First-principles data

Q: What does RPBE-D3//r2SCAN+rVV10 give for CF2 on Si(100)-(2×1) with each dimer atom capped by a single H (coverage 0.85 per nm², reacted: CHF2 (with H from the surface, on Si)) (remark: not checked against measurements; other products may be lower)?
A: The reactive adsorption energy from the gas (negative if exothermic) is -2.46 eV.

Task: estimate the DFT (r2SCAN) result for an O atom (bonded to 2 In and 1 Ga; 3.20 Å from the defect) at an O vacancy (charge +2; the missing O was bonded to 2 In and 1 Ga; nearest metals In at 2.3 Å, Ga at 2.4 Å, In at 2.4 Å, In at 2.7 Å and Ga at 3.5 Å) in amorphous In-Ga-Zn oxide (In:Ga:Zn = 2:1:1) (remark: such values missed their lab check; a learned potential made the glass; includes a lasting rearrangement of the glass).
Answer: quadrupole coupling C_Q of ¹⁷O 6.03 MHz and field-gradient asymmetry η 0.42

Task: estimate the transition-state theory on ωB97M(2)//PBE0-D3(BJ) result for the gas-phase reaction AlH3 → AlH + H2 (remark: not checked against measurements).
Answer: log10 of the high-pressure rate constant in s⁻¹ (200 °C) -17.3, log10 of the high-pressure rate constant in s⁻¹ (300 °C) -11.7 and log10 of the high-pressure rate constant in s⁻¹ (400 °C) -7.9

Task: estimate the RPBE result for a W self-adatom on W(110) with 25 at.% Mg in the outermost layer (remark: not checked against measurements; the added element's arrangement is assumed).
Answer: hopping diffusion barrier in the easiest direction 2.639 eV and barrier for exchange with a surface atom 2.388 eV

Task: estimate the r2SCAN+rVV10 result for single cadmium adatom on suspended monolayer WSe2 (1H polytype) without defects (remark: not checked against measurements).
Answer: barrier to pass through the sheet from where it lands 5.91 eV

Task: estimate the ωB97M-V//ωB97X-D3(BJ) result for the loss of CO from Ru(C2H4)(CO)3 to give Ru(C2H4)(CO)2 in the gas phase (remark: not checked against measurements).
Answer: bond dissociation energy at 0 K 1.47 eV

Q: What does r2SCAN ΔSCF on r2SCAN+rVV10 geometries give for a B atom (bonded to 4 H and B, and to Ti of the surface) of intact adsorbed B2H6 on bare, unpassivated (001) surface of the C54 polymorph of TiSi2 (adsorption density 0.64 nm⁻²) (remark: not checked against measurements; the thin slab distorts; the surface is metastable, as it has a lower form; at best metastable, as a reacted form is lower)?
A: The core-level B 1s binding-energy shift (relative to B bonded to 4 H and B in gaseous B2H6, after adding the adsorbate-free surface's work function) is -3.14 eV, the initial-state part of the B 1s shift (relative to B bonded to 4 H and B in gaseous B2H6, after adding the adsorbate-free surface's work function) is 0.93 eV and the final-state (screening) part of the B 1s shift (relative to B bonded to 4 H and B in gaseous B2H6, after adding the adsorbate-free surface's work function) is -4.07 eV.

Q: What does HSE06 on r2SCAN+rVV10 geometries give for a free-standing (001) film of 6 cation layers cut from tetragonal (P42/nmc) ZrO2 (indexed on a 3.6 × 3.6 × 5.2 Å cell, at -3% biaxial strain, bare) (remark: not checked against measurements)?
A: The surface energy (mean of both faces, relative to the equally strained crystal) is 1.20 J/m², the energy relative to the bulk monoclinic (P21/c) phase without strain is 500.0 meV per cation, the energy of the equally strained crystal that it was cut from relative to the bulk monoclinic (P21/c) phase without strain is 197.4 meV per cation and the magnitude of the difference between its faces' vacuum levels is 0.00 eV.

Q: What does B3LYP-D4/C-PCM with no outer waters give for the aqueous species Al(C2H3O2)(OH)(H2O)4⁺ (octahedral, singlet, ligand bound by 1 carboxyl O; ligand, in any protonation state: acetate)?
A: The O-H bond length of the most positive H is 0.972 Å, the zero-point energy is 436.7 kJ/mol and the coordination number of Al is 6.

Q: What does DFT-PBEsol give for tetragonal P42/nmc HfO2 with Ba and Nb substituting 3.12% and 6.25% of the cations, respectively (0 GPa, Hf29Nb2BaO64 quasirandom supercell, single configuration) (remark: the same calculation in r2SCAN+rVV10 missed its lab check; the tetragonal cell is distorted, and is tetragonal only on average)?
A: The mean static permittivity (at fixed strain) is 32.8, the lowest principal static permittivity (at fixed strain) is 24.3, the middle principal static permittivity (at fixed strain) is 33.9 and the highest principal static permittivity (at fixed strain) is 40.2.

Task: estimate the optB88-vdW//r2SCAN+rVV10 result for dichlorobis(cyclopentadienyl)hafnium adsorbed on OH- and NH-terminated β-Si3N4(0001) (6.0 OH/nm², 6.0 NH/nm²) (slab cell with a surface area of 1.50 nm²) (remark: not checked against measurements; the slab has a lower form).
Answer: molecular adsorption energy (negative if bound) -0.89 eV

Task: estimate the HSE06 on r2SCAN+rVV10 geometries result for oxygen-deficient antipolar Pbca ZrO2 with cation fractions of 12.5% La and 6.25% Ti compensated by vacancies at 3.12% of the oxygen positions (0 GPa, Zr26La4Ti2O62 quasirandom supercell, single configuration) (remark: not checked against measurements; the polar phase is strongly distorted).
Answer: highest filled level relative to the polar Pca21 phase's (aligned at the anions) -0.05 eV and lowest empty level relative to the polar Pca21 phase's (aligned at the anions) 0.27 eV